{"compound": "an O vacancy with added F near the interface of amorphous Al2O3 on amorphous In3GaZn2O8", "system": "0.4 Å into the amorphous Al2O3 from interface 1", "method": "DFT (r2SCAN)", "remark": "one site in one model; a lower structure may be missing; not checked against measurements", "binding energy versus interstitial F 4.8 Å into amorphous Al2O3, positive if bound, p-type limit with EF at the a-In3GaZn2O8 VBM [eV]": 1.20, "binding energy (positive if bound) relative to interstitial F 4.8 Å into the amorphous Al2O3, Fermi level at mid-gap of amorphous In3GaZn2O8 [eV]": 1.20, "binding energy (positive if bound) relative to interstitial F 4.8 Å into the amorphous Al2O3, Fermi level at the CBM of amorphous In3GaZn2O8 [eV]": 1.20}